DFT results

At the r2SCAN+rVV10 with HSE06 band edges level, yttrium incorporated on the molybdenum sublattice in 2H-molybdenum diselenide (P63/mmc) (at the chemical-potential limit giving the lowest formation energy, Δμ(Y) = -5.57 eV, Δμ(Mo) = -2.27 eV (elemental references)) (remark: not checked against measurements) shows an E_form at the VBM (q = +1) of 3.60 eV, an E_form at the VBM (q = 0) of 3.48 eV, an E_form at the VBM (q = -1) of 3.82 eV, an E_form at the VBM (q = -2) of 4.59 eV, an E_form at the VBM (q = -3) of 5.85 eV and a formation energy for EF in the middle of the band gap of 3.13 eV.
According to optB88-vdW//r2SCAN+rVV10, tetrakis(dimethylamido)hafnium adsorbed on a full inhibitor layer of butylphosphonic acid (bound by BuPO3H2 + H* → PC4H10O3* + H2; 5.1 per nm²) on Si(100)-(2×1):H with one H per dimer atom (1.18 nm² surface unit cell) (remark: not checked against measurements) has an energy change on adsorption of the intact molecule (negative if bound) of -0.98 eV.
At the DFT-r2SCAN level, an O atom (bonded to 1 In and 3 Zn; 2.59 Å from the defect) at interstitial H (charge -1; as a hydroxyl; nearest metals Zn at 2.3 Å, Zn at 2.4 Å, Zn at 2.4 Å, Zn at 2.5 Å and In at 2.8 Å) in amorphous In-Zn oxide (In:Zn = 1:5) (remark: not checked against measurements; a learned potential made the glass; it may ionize in a larger cell; metals trap two of the electrons, and in HSE06 such forms are almost never as stable as charge +1; without the cell's charged background, about 0.2 eV higher per unit of positive charge; with the core hole its sign may differ) shows an O 1s XPS binding energy shift (initial-state approximation) referenced to the mean of all O sites in the defect-free film of 0.35 eV and a ΔEB(O 1s, initial state) with respect to the same site in the defect-free cell of -0.28 eV.
At the r2SCAN+rVV10 level, the etch step (*N)2(*NH)SiCl + HF(g) → (*N)2SiClF···*NH2 (HF adding across the Si-N back bond (to *NH)) on β-Si3N4(0001) with 6.0 NH2 and 6.0 NH per nm² (1.50 nm² cell) (remark: this method missed its lab check on barriers) shows an activation barrier relative to the adsorbed reactants of 1.50 eV, a saddle-point energy relative to the separated-reactant asymptote of 0.75 eV and a reverse activation energy of 0.57 eV.